{"formula": "Pb4S4SnTe", "sg": "R3m", "case": "(11-20) face, 6.3 Å slab", "xc": "DFT (PBEsol)", "remark": "doubtful: the cells may differ in a second way, such as a distortion that only some of them made, so their differences needn't come from the stated change", "surface energy [J m-2]": 0.5}
{"formula": "zinc-blende GaP", "sg": "F-43m", "case": "B substituting for Ga, 1 in 27", "xc": "hybrid DFT (HSE06)", "theoretical largest Eg near the Fermi energy [eV]": 2.257, "theoretical energy of the lowest unoccupied state relative to the highest occupied state [eV]": 2.257, "experiment": "undoped GaP (sphalerite, F-43m): band gap 2.24 eV (298 K)"}
{"formula": "Ti4C2GeSn", "sg": "P-6m2", "xc": "PET-OMat-S (machine-learned potential)", "Hill shear modulus [GPa]": 97.03, "VRH-averaged elastic modulus E [GPa]": 237.1, "second-order elastic constant C11 [GPa]": 261.0, "second-order elastic constant C12 [GPa]": 85.14, "second-order elastic constant C13 [GPa]": 76.54, "second-order elastic constant C33 [GPa]": 279.4}
{"formula": "AgPt", "sg": "P-3m1", "xc": "DFT (r2SCAN)", "lattice constant a [Å]": 2.784, "lattice parameter c [Å]": 9.568, "crystal density [g/cm³]": 15.66, "average nearest-neighbor distance [Å]": 2.784, "shortest nearest-neighbor distance [Å]": 2.784}